First-principles data

Formula; Space group; Case; Method; Remark; Result
Sn3Pb3Si2; Pmm2; at 1 GPa; DFT-LDA; -; N(E) within ~0.2 eV of E_F 0.184 states/eV per atom
delta-AuSn; P63/mmc; -; DFT-LDA; -; "N(E) within ~0.2 eV of E_F 0.332 states/eV per atom; avg. Fermi velocity v_F 11.45 10⁵ m/s"
C2 Cd1 Sn1 Ti4; P6̄m2; on the lattice of Zr4CdSnC2; GGA-PBE; -; N(E) within ~0.2 eV of E_F 0.701 states/eV per atom
N1 Nb1; P6̄2m; -; r²SCAN; -; N(E) within ~0.2 eV of E_F 0.124 states/eV per atom
Pd1 Se1 Te1; P3m1; +3% biaxial strain in the (0001) plane; rSCAN; -; N(E) within ~0.2 eV of E_F 0.429 states/eV per atom
theta-CuGa₂; -; +4.5% biaxial strain in the (001) plane; DFT-LDA; -; "N(E) within ~0.2 eV of E_F 0.309 states/eV per atom; mean in-plane stress σ_∥ (positive = tensile) 5.739 GPa"
Hf2TiCN2; Imm2; -; GGA-PBE; -; N(E) within ~0.2 eV of E_F 0.323 states/eV per atom
Ag1 Co1 Si2; Pmc2₁; -1% biaxial strain in the (100) plane; r²SCAN; -; N(E) within ~0.2 eV of E_F 0.341 states/eV per atom
Au1 In1 N2 Sr4; Amm2; +1.2% uniaxial strain along [100]; GGA-PBE; doubtful; N(E) within ~0.2 eV of E_F 0.273 states/eV per atom
ZrSeTe; -; sheet, -1% uniaxial strain in its plane, at right angles to a shortest lattice vector; WC; -; N(E) within ~0.2 eV of E_F 0.286 states/eV per atom
Ba2 Nb1 O6 Ti1; P4/mmm; on the lattice of Sr2TiNbO6; r²SCAN; -; N(E) within ~0.2 eV of E_F 0.194 states/eV per atom
Nb1 O1; Pm3̄m; -2% biaxial strain in the (001) plane; r²SCAN; -; "N(E) within ~0.2 eV of E_F 0.335 states/eV per atom; energy difference ΔE with respect to the unstrained lattice 21.16 meV atom⁻¹; mean in-plane stress σ_∥ (positive = tensile) -14.16 GPa"